Simulation summary

Formula & Symmetry & System & Functional & Calculated energy gap [eV] & observed \\
\hline
CrO₈RbS₂ & P3̄, no. 147 & in the KCrS₂O₈ lattice & OFR2 & 2.58 & - \\
manganese selenide (MnSe) & P3̄m1, no. 164 & biaxially strained by -2% in the (0001) plane & mTASK & 2.76 & unstrained MnSe (NaCl type, Fm-3m): band gap = 2.5 eV \\
CsLiZrF6 & P312 & +3% biaxial strain in the (0001) plane, other dimensions held & evGW0@r²SCAN & 11.08 & - \\
Cr₂N₄NbW₄Zr & I4mm, no. 107 & - & OFR2 & 0.00 & - \\
γ-CMo & - & +5.4% [0001]/[112̄0] shear strain & HISS & 0.00 & unstrained CMo (phase not stated): band gap = 0 eV (a metal, no gap) \\
sodium aluminum tungsten oxide (NaAlW₂O₈) & P3̄m1, no. 164 & - & PBEsol0 & 6.93 & - \\
Pd-Cu-Sn compound Pd₂CuSn & Fm3̄m, no. 225 & in the Ni₂CuSn lattice & r²SCAN+rVV10 & 0.00 & - \\
C₁₀H₇F₂N₃O & P1̄, no. 2 & under 2 GPa pressure & HSE03 & 3.85 & - \\
ordered BiSbS₀.₅Te₂.₅ & R3m, no. 160 & ε_[112̄0] = +1%, uniaxial & LDA & 0.40 & - \\
La-Ni compound La₂Ni₁₇ & R3̄m, no. 166 & in the La₂Fe₁₇ lattice & HSE12s & 0.00 & - \\
gold aluminum oxide (AuAlO₂) & Pna2₁, no. 33 & - & vdW-DF-C09 & 1.78 & - \\
CMo₃N₃Nb & P3m1, no. 156 & - & HSE06 & 0.00 & - \\
Y5Sc3Bi6As2 & R-3m & - & PBEsol & 0.00 & - \\
ordered Al₀.₅Ga₀.₅Te & Cm, no. 8 & - & LDA & 0.62 & - \\
indium gallium cadmium oxide (InGaCdO₄) & R3m, no. 160 & in the InGaZnO₄ lattice & r²SCANh & 2.42 & - \\
strontium copper oxide (Sr₂Cu₃O₅) & Cmmm, no. 65 & biaxially strained by +1% in the (010) plane & r²SCAN & 0.00 & - \\